Computed values

Calculations on SnTa3Se6 in P6_3/mcm with DFT (r2SCAN) yield an interband contribution to ε_2 at 0.5 eV of 3.1, an interband contribution to ε_2 at 0.75 eV of 1.5, an interband contribution to ε_2 at 1 eV of 2.0, an interband contribution to ε_2 at 1.25 eV of 1.8, an interband contribution to ε_2 at 1.5 eV of 4.9 and an interband contribution to ε_2 at 2 eV of 8.8.
Calculations on PdIn2 in I4/mcm with DFT (r2SCAN) yield an interband contribution to ε_2 at 3 eV of 11 and an interband contribution to ε_2 at 5 eV of 5.1.
With DFT (r2SCAN), we obtain for Y8GeP3S4 in R-3m an interband contribution to ε_2 at 0.5 eV of 3.0, an interband contribution to ε_2 at 0.75 eV of 1.1, an interband contribution to ε_2 at 1 eV of 0.73, an interband contribution to ε_2 at 1.25 eV of 0.84, an interband contribution to ε_2 at 1.5 eV of 2.4 and an interband contribution to ε_2 at 2 eV of 4.4.
With DFT (r2SCAN), we obtain for La3Si5 in Cmcm an interband contribution to ε_2 at 0.5 eV of 67, an interband contribution to ε_2 at 0.75 eV of 38, an interband contribution to ε_2 at 1 eV of 28, an interband contribution to ε_2 at 1.25 eV of 24, an interband contribution to ε_2 at 1.5 eV of 20 and an interband contribution to ε_2 at 2 eV of 15.
With DFT (r2SCAN), we obtain for Ba2Pt4Ge3Sb in P-4m2 an interband contribution to ε_2 at 0.5 eV of 56, an interband contribution to ε_2 at 0.75 eV of 30, an interband contribution to ε_2 at 1 eV of 32, an interband contribution to ε_2 at 1.25 eV of 27, an interband contribution to ε_2 at 1.5 eV of 24 and an interband contribution to ε_2 at 2 eV of 19.
With r²SCAN+rVV10, we obtain for In2SnAs3 in Imm2 an interband contribution to ε_2 at 3 eV of 10 and an interband contribution to ε_2 at 5 eV of 10.
With DFT (r2SCAN), we obtain for Ba4SrAu4 in C2/m an interband contribution to ε_2 at 3 eV of 0.63 and an interband contribution to ε_2 at 5 eV of 6.1.
With DFT (r2SCAN), we obtain for Sr2Pd3CuSn4 in P-4m2 an interband contribution to ε_2 at 3 eV of 5.4 and an interband contribution to ε_2 at 5 eV of 6.5.
Calculations on SrMg3Zn in P2_1/m with DFT (r2SCAN) yield an interband contribution to ε_2 at 0.5 eV of 106, an interband contribution to ε_2 at 0.75 eV of 73, an interband contribution to ε_2 at 1 eV of 49, an interband contribution to ε_2 at 1.25 eV of 32, an interband contribution to ε_2 at 1.5 eV of 27 and an interband contribution to ε_2 at 2 eV of 15.
Calculations on LaPt2In7 in I4/mmm with DFT (r2SCAN) yield an interband contribution to ε_2 at 0.5 eV of 54, an interband contribution to ε_2 at 0.75 eV of 38, an interband contribution to ε_2 at 1 eV of 35, an interband contribution to ε_2 at 1.25 eV of 33, an interband contribution to ε_2 at 1.5 eV of 30 and an interband contribution to ε_2 at 2 eV of 18.
With DFT (r2SCAN), we obtain for CaLa3Ir8 in R3m an interband contribution to ε_2 at 3 eV of 14 and an interband contribution to ε_2 at 5 eV of 8.7.
With DFT (r2SCAN), we obtain for SrPd5P2 in Immm an interband contribution to ε_2 at 3 eV of 9.2 and an interband contribution to ε_2 at 5 eV of 5.0.
With DFT (r2SCAN), we obtain for Mg2Cu9In in R-3m an interband contribution to ε_2 at 0.5 eV of 123, an interband contribution to ε_2 at 0.75 eV of 44, an interband contribution to ε_2 at 1 eV of 25, an interband contribution to ε_2 at 1.25 eV of 14, an interband contribution to ε_2 at 1.5 eV of 7.6 and an interband contribution to ε_2 at 2 eV of 7.7.
With DFT (r2SCAN), we obtain for SrNi2Cu4 in I4/mmm an interband contribution to ε_2 at 3 eV of 12 and an interband contribution to ε_2 at 5 eV of 5.3.
With DFT (r2SCAN), we obtain for BaAuIn2Sn in Imm2 an interband contribution to ε_2 at 3 eV of 14 and an interband contribution to ε_2 at 5 eV of 5.0.
Calculations on CuNb2S6 in C2/m with r²SCAN+rVV10 yield an interband contribution to ε_2 at 3 eV of 6.9 and an interband contribution to ε_2 at 5 eV of 13.
With DFT (r2SCAN), we obtain for MnCoRhGe in F-43m an interband contribution to ε_2 at 3 eV of 13 and an interband contribution to ε_2 at 5 eV of 11.
Calculations on VWRhIr in I-4m2 with DFT (r2SCAN) yield an interband contribution to ε_2 at 3 eV of 28 and an interband contribution to ε_2 at 5 eV of 12.
With DFT (r2SCAN), we obtain for Nb14IrPd in Cmmm an interband contribution to ε_2 at 0.5 eV of 148, an interband contribution to ε_2 at 0.75 eV of 85, an interband contribution to ε_2 at 1 eV of 57, an interband contribution to ε_2 at 1.25 eV of 43, an interband contribution to ε_2 at 1.5 eV of 36 and an interband contribution to ε_2 at 2 eV of 26.
Calculations on AgZn3Al4 in C2/m with DFT (r2SCAN) yield an interband contribution to ε_2 at 3 eV of 9.0 and an interband contribution to ε_2 at 5 eV of 1.7.
With DFT (r2SCAN), we obtain for ThIr2Zn2 in P4/mmm an interband contribution to ε_2 at 3 eV of 14 and an interband contribution to ε_2 at 5 eV of 8.5.
With DFT (r2SCAN), we obtain for Pd3B in Pnma an interband contribution to ε_2 at 0.5 eV of 73, an interband contribution to ε_2 at 0.75 eV of 55, an interband contribution to ε_2 at 1 eV of 40, an interband contribution to ε_2 at 1.25 eV of 32, an interband contribution to ε_2 at 1.5 eV of 29 and an interband contribution to ε_2 at 2 eV of 18.
With DFT (r2SCAN), we obtain for LaPt4In6 in I-42m an interband contribution to ε_2 at 0.5 eV of 7.4, an interband contribution to ε_2 at 0.75 eV of 9.9, an interband contribution to ε_2 at 1 eV of 13, an interband contribution to ε_2 at 1.25 eV of 19, an interband contribution to ε_2 at 1.5 eV of 26 and an interband contribution to ε_2 at 2 eV of 27.
With DFT (r2SCAN), we obtain for Cr2Rh3 in I4/mmm an interband contribution to ε_2 at 3 eV of 25 and an interband contribution to ε_2 at 5 eV of 6.0.